Simulation summary

orthorhombic CuGe₄Hf₂ in Cmcm, hole-type charge carriers; r²SCAN + spin-orbit coupling (remark: The undoped crystal's own electrons and holes change the coefficient by 10 μV/K or more up to 10²¹ per cm³ at 300 K, up to 10²¹ at 600 K and up to 10²¹ at 900 K, and the second set's often at heavier doping and lower temperature too. Those values hang on the overlap, and on giving electrons and holes the same relaxation time); Seebeck coefficient at 600 K (doping 1e+18 per cm³) 9 μV/K; Seebeck coefficient at 600 K (doping 1e+19 per cm³) 9 μV/K; Seebeck coefficient at 600 K (doping 1e+20 per cm³) 9 μV/K; Seebeck coefficient at 600 K (doping 1e+21 per cm³) 5 μV/K
tetragonal O₃W in P4̄2₁m, fluorine replacing oxygen, 4e site (0.24, 0.74, 0.51); r²SCAN with HSE06 band edges (remark: further charges may be stable; The perfect crystal gains by a distortion that a defect or a carrier set off in another calculation, so it is probably unstable at 0 K, and these numbers are for the undistorted form; Its formation energy is below zero at every Fermi level, so either the crystal takes up this defect in bulk, or a competing phase that would limit it isn't listed); transition level above valence band (+1/0) 2.47 eV